DFT results

| Crystal | Symmetry | Case | Method | Remark | Eb (positive if bound) [eV] |
|---|---|---|---|---|---|
| Cu (copper) | Fm-3m | P-P pair (P on Cu's site), supercell of 108 sites, pair distance 4.42 Å, ideal sites 4.37 Å apart, 2 shared host neighbours | RPBE on rescaled r2SCAN geometries | the same calculation in r2SCAN missed its lab check on indium's pairs in Cu and Ag | -0.012 |
| Al (aluminium) | Fm-3m | Ru-Ru pair (Ru on Al's site), supercell of 108 sites, pair distance 4.83 Å, ideal sites 4.88 Å apart, 2 shared host neighbours | PBEsol on rescaled r2SCAN geometries | the same calculation in r2SCAN missed its lab check on indium's pairs in Cu and Ag; takes r2SCAN's k-mesh correction, which is too large for this functional; the interaction reaches far, so further shells and periodic images may matter; may not be converged with the k-mesh | 0.192 |